First-principles data

compound, system, method, effective mass of electrons [m_0], experiment
beta-indium(II) selenide, -4.5% biaxial strain in the (0001) plane, PBE+D3(BJ), 0.11, unstrained InSe (phase not stated): electron mass 0.143 m_e